Compound	Case	Functional	Remark	Result
Ga<sub>2</sub>O<sub>3</sub> in the amorphous phase	Ga atom (bonded to 5 O; 4.00 Å from the defect) at an O vacancy holding one H (charge -1; as H on metal; the missing O was bonded to 3 Ga; nearest metals Ga at 1.4 Å, Ga at 1.5 Å, Ga at 2.6 Å, Ga at 2.8 Å and Ga at 3.4 Å)	r²SCAN	such values missed their lab check; a learned potential made the glass; the structure isn't a minimum in HSE06; metals trap two of the electrons	quadrupole interaction constant C_Q of the ⁷¹Ga nucleus -16.5 MHz; η<sub>Q</sub> 0.15
amorphous Ga-Zn-O with Ga:Zn = 2:1	Ga atom (bonded to 4 O; 2.62 Å from the defect) at interstitial H (charge +1; as a hydroxyl; nearest metals Ga at 2.4 Å, Ga at 2.5 Å, Zn at 2.5 Å, Ga at 2.6 Å and Ga at 3.4 Å)	HSE06 on r2SCAN geometries	such values missed their lab check; a learned potential made the glass; includes a lasting rearrangement of the glass	quadrupole interaction constant C_Q of the ⁷¹Ga nucleus -20.2 MHz
amorphous Ga-Zn-O with Ga:Zn = 1:1	Ga atom (bonded to 4 O at 1.84 to 1.89 Å) (the lower in coupling of 2 such), defect-free, quenched sample 4	r²SCAN	such values missed their lab check; a learned potential made the glass	quadrupole interaction constant C_Q of the ⁷¹Ga nucleus -10.2 MHz; η<sub>Q</sub> 0.08
amorphous In-Ga-Zn oxide (In:Ga:Zn = 1:4:1)	Ga atom (bonded to 5 O; 3.74 Å from the defect) at an O vacancy (charge 0; the missing O was bonded to 1 In, 1 Ga and 1 Zn; nearest metals Ga at 1.5 Å, In at 1.6 Å, Zn at 2.2 Å, Ga at 3.3 Å and Ga at 3.6 Å)	HSE06 on r2SCAN geometries	such values missed their lab check; a learned potential made the glass	quadrupole interaction constant C_Q of the ⁷¹Ga nucleus -10.0 MHz
amorphous Ga-Zn-O with Ga:Zn = 5:1	Ga atom (neighbours O at 1.87, 1.89 and 1.94 Å; H at 1.54 Å; nearest metal Ga at 3.04 Å; 1.54 Å from the defect) at an O vacancy with one H 2.0 Å away (charge -1; as H on metal; the missing O was bonded to 3 Ga; the metals nearest to the vacant site are Ga at 1.2 Å, Ga at 1.5 Å, Ga at 2.9 Å, Ga at 3.3 Å and Ga at 3.5 Å)	LAK on r2SCAN geometries	such values missed their lab check; a learned potential made the glass; metals trap two of the electrons; includes a lasting rearrangement of the glass	quadrupole interaction constant C_Q of the ⁷¹Ga nucleus -31.8 MHz; η<sub>Q</sub> 0.29
amorphous In-Ga-O with In:Ga = 1:2	Ga atom (bonded to 4 O; 3.52 Å from the defect) at an O vacancy holding two H (charge +2; as one H on metal and a hydroxyl; the missing O was bonded to 2 Ga; nearest metals Ga at 1.8 Å, Ga at 2.0 Å, Ga at 2.7 Å, In at 3.3 Å and In at 3.5 Å)	HSE06 on r2SCAN geometries	such values missed their lab check; a learned potential made the glass	quadrupole interaction constant C_Q of the ⁷¹Ga nucleus 19.6 MHz
amorphous 2:3:1 indium-gallium-zinc oxide	Ga atom (bonded to 4 O; to 5 O without the defect; 3.51 Å from the defect) at interstitial H (charge -1; as H on metal; nearest metals Zn at 1.6 Å, Ga at 1.7 Å, Ga at 3.2 Å, Ga at 3.5 Å and Zn at 3.6 Å)	r²SCAN	such values missed their lab check; a learned potential made the glass; usually not the lowest form at this charge	quadrupole interaction constant C_Q of the ⁷¹Ga nucleus -30.1 MHz; η<sub>Q</sub> 0.48
amorphous In-Ga oxide (In:Ga = 1:5)	Ga atom (bonded to 5 O; 2.76 Å from the defect) at interstitial H (charge -1; as a hydroxyl; nearest metals Ga at 2.6 Å, Ga at 2.6 Å, Ga at 2.7 Å, Ga at 2.8 Å and Ga at 3.0 Å)	HSE06 on r2SCAN geometries	such values missed their lab check; a learned potential made the glass; metals trap two of the electrons, and in HSE06 such forms are almost never as stable as charge +1; includes a lasting rearrangement of the glass	quadrupole interaction constant C_Q of the ⁷¹Ga nucleus -16.8 MHz
amorphous 3:1:1 indium-gallium-zinc oxide	Ga atom (bonded to 4 O; 3.90 Å from the defect) at an O vacancy holding one H (charge +1; as H on metal; the missing O was bonded to 4 In; nearest metals In at 2.1 Å, In at 2.2 Å, In at 2.6 Å, In at 2.6 Å and In at 3.7 Å)	r²SCAN	such values missed their lab check; a learned potential made the glass; the sign means little, as η is near 1	quadrupole interaction constant C_Q of the ⁷¹Ga nucleus -24.9 MHz; η<sub>Q</sub> 0.91
amorphous 2:1:2 indium-gallium-zinc oxide	Ga atom (bonded to 4 O; 3.81 Å from the defect) at an O vacancy (charge 0; the missing O was bonded to 3 In and 1 Zn; nearest metals In at 1.7 Å, Zn at 1.8 Å, In at 2.1 Å, In at 2.6 Å and Zn at 3.5 Å)	HSE06 on r2SCAN geometries	such values missed their lab check; a learned potential made the glass	quadrupole interaction constant C_Q of the ⁷¹Ga nucleus -17.1 MHz
amorphous In-Ga-O with In:Ga = 1:1	Ga atom (bonded to 5 O; 3.37 Å from the defect) at an O vacancy holding one H (charge +1; as H on metal; the missing O was bonded to 2 In and 2 Ga; nearest metals Ga at 1.6 Å, In at 2.2 Å, In at 2.3 Å, Ga at 2.6 Å and Ga at 3.6 Å)	r²SCAN	such values missed their lab check; a learned potential made the glass	quadrupole interaction constant C_Q of the ⁷¹Ga nucleus -17.9 MHz; η<sub>Q</sub> 0.78
amorphous Ga-Zn-O with Ga:Zn = 1:2	Ga atom (bonded to 4 O at 1.82 to 1.86 Å) (the lower in coupling of 2 such), defect-free, quenched sample 3	HSE06 on r2SCAN geometries	such values missed their lab check; a learned potential made the glass	quadrupole interaction constant C_Q of the ⁷¹Ga nucleus -8.5 MHz
amorphous 3:2:1 indium-gallium-zinc oxide	Ga atom (bonded to 5 O at 1.91 to 2.01 Å), defect-free, quenched sample 5	HSE06 on r2SCAN geometries	such values missed their lab check; a learned potential made the glass	quadrupole interaction constant C_Q of the ⁷¹Ga nucleus 18.7 MHz